Relaxed structures from a DFT study of the aqueous cleavage of the Ge-Se bond of GeH2(OH)-SeGeH3 (a cluster model of GeSe) by water; 3 further explicit waters

They can include metastable forms and fragments. Learned potentials proposed many of the starting structures.

The reactants' complex (2 Ge, 14 H, 5 O and 1 Se atoms, singlet), relaxed in B3LYP-D4 in a continuum of water:
22
pbc="F F F"
O 0.324 1.19 1.566
Ge -0.924 0.138 2.357
Se -2.128 -1.145 0.754
Ge -0.397 -2.701 0.162
O -1.237 0.91 -1.913
O 2.285 -0.036 0.151
O 1.349 0.129 -2.413
O -0.819 2.958 -0.166
H 1.716 0.026 -1.497
H -0.099 -0.772 3.271
H -1.958 1.037 3.052
H 0.721 -2.589 1.21
H 0.116 -2.347 -1.242
H -1.043 -4.095 0.172
H -0.975 2.288 -0.882
H -1.558 0.278 -1.24
H 1.571 0.393 0.69
H 2.291 -0.961 0.444
H 1.351 -0.766 -2.784
H -0.32 0.601 -2.123
H -0.078 1.876 0.971
H -0.187 3.589 -0.54

The products' complex (2 Ge, 14 H, 5 O and 1 Se atoms, singlet), relaxed in B3LYP-D4 in a continuum of water:
22
pbc="F F F"
O -0.357 2.247 0.403
Ge -0.992 1.425 1.895
Se 1.854 -1.821 1.517
Ge 2.599 -0.075 0.139
O -1.169 1.162 -1.955
O 0.121 -2.814 -1.169
O -1.73 -1.066 -0.83
O -1.09 -0.355 1.539
H 0.616 2.244 0.382
H -2.437 1.891 2.02
H -0.008 1.644 3.042
H 4.095 -0.231 -0.224
H 2.44 1.304 0.832
H 1.796 -0.015 -1.182
H -0.886 1.643 -1.134
H -1.943 1.643 -2.287
H 0.68 -2.648 -1.945
H 0.7 -2.611 -0.389
H -1.005 -1.76 -1.049
H -1.536 -0.212 -1.37
H -1.545 -0.791 0.147
H -0.202 -0.804 1.618

A reactant or product on its own (2 Ge, 6 H, 1 O and 1 Se atoms, singlet), relaxed in B3LYP-D4 in a continuum of water:
10
pbc="F F F"
O 1.783 1.287 0.735
Ge 0.086 1.585 0.146
Se -1.373 -0.11 0.942
Ge -0.635 -1.873 -0.509
H 1.839 1.343 1.703
H 0.239 1.525 -1.377
H -0.419 2.917 0.719
H -1.624 -3.022 -0.267
H 0.798 -2.283 -0.131
H -0.694 -1.369 -1.96

A reactant or product on its own (1 Ge, 4 H and 1 Se atoms, singlet), relaxed in B3LYP-D4 in a continuum of water:
6
pbc="F F F"
Ge -0.151 -0.507 0.338
Se 1.249 1.086 -0.78
H -1.076 -1.183 -0.688
H -0.971 0.209 1.423
H 0.83 -1.514 0.953
H 0.118 1.909 -1.247
